First-principles data

crystal, space group, theory, volume per atom [Å³ per atom]
InBPAs, "Pmm2, orthorhombic", PET-OMat-S (machine-learned potential), 19.3